With r2SCAN meta-GGA, we obtain for La2Ir2Al (space group C2/c) a modulus of the iridium nuclear quadrupole coupling e²Qq/h of 717 MHz and a highest-frequency Ir NQR line of 399 MHz.

With r2SCAN meta-GGA, we obtain for GdOsB₄ (space group Pbam) a modulus of the osmium nuclear quadrupole coupling e²Qq/h of 155 MHz and a highest-frequency Os NQR line of 79.7 MHz.

Calculations on Sr₂AuZn₄Sn₃ (space group P4̄m2) with r2SCAN meta-GGA yield a modulus of the gold nuclear quadrupole coupling e²Qq/h of 101 MHz and a highest-frequency Au NQR line of 50.7 MHz.

Calculations on K₂NiBr₂Cl₂ (space group Fmmm) with r2SCAN+U+rVV10 yield a modulus of the nickel nuclear quadrupole coupling e²Qq/h of 80.1 MHz, a highest-frequency Ni NQR line of 40.2 MHz, a V_zz(Br) of 21.7 ×10²¹ V/m², an EFG asymmetry (Br) of 0.25, a modulus of the bromine nuclear quadrupole coupling e²Qq/h of 162 MHz and a highest-frequency Br NQR line of 81.7 MHz.

Calculations on Sr₂AuZn₄Al₃ (space group P4̄m2) with r2SCAN meta-GGA yield a modulus of the gold nuclear quadrupole coupling e²Qq/h of 176 MHz and a highest-frequency Au NQR line of 87.9 MHz.

With r2SCAN meta-GGA, we obtain for perovskite SrIrO₃ a modulus of the iridium nuclear quadrupole coupling e²Qq/h of 182 MHz and a highest-frequency Ir NQR line of 92.9 MHz.

Calculations on BaIr₂GeAs (space group I4mm) with r2SCAN meta-GGA yield a modulus of the iridium nuclear quadrupole coupling e²Qq/h of 189 MHz and a highest-frequency Ir NQR line of 94.8 MHz.

With r2SCAN meta-GGA, we obtain for SrIr₃Sn₂ (space group P6/mmm) a modulus of the iridium nuclear quadrupole coupling e²Qq/h of 160 MHz and a highest-frequency Ir NQR line of 79.9 MHz.

Calculations on Gd3Os4Ge13 (space group Pm-3n) with r2SCAN meta-GGA yield a modulus of the osmium nuclear quadrupole coupling e²Qq/h of 98.0 MHz and a highest-frequency Os NQR line of 49.0 MHz.

With r2SCAN meta-GGA, we obtain for Cu₃Au₃Zn (space group P6₃/m) a modulus of the gold nuclear quadrupole coupling e²Qq/h of 59.8 MHz and a highest-frequency Au NQR line of 30.7 MHz.

Calculations on BaLa₂O₂ (space group I4/mmm) with r2SCAN+rVV10 yield a modulus of the lanthanum nuclear quadrupole coupling e²Qq/h of 28.5 MHz, a highest-frequency La NQR line of 6.11 MHz, a V_zz(O) of 0.27 ×10²¹ V/m², an EFG asymmetry (O) of 0.00, a modulus of the oxygen nuclear quadrupole coupling e²Qq/h of 0.168 MHz and a highest-frequency O NQR line of 0.050 MHz.

With r2SCAN meta-GGA, we obtain for Ba₅Au₂Zn (space group I4/mcm) a modulus of the zinc nuclear quadrupole coupling e²Qq/h of 5.22 MHz and a highest-frequency Zn NQR line of 1.56 MHz.